DFT results

m-hafnium(IV) oxide, Li-Sr pair (Li<sub>i</sub>–Sr<sub>Hf</sub>), total spin moment of 1 μB in the +2 charge state and 0 μB in the +1 charge state by HSE (remark: from an extrapolated curve; such values missed their lab check) => lattice relaxation energy in charge state +2, starting from the relaxed structure of charge state +1 1.17 eV, Huang–Rhys factor in charge state +2, starting from the geometry of charge state +1 36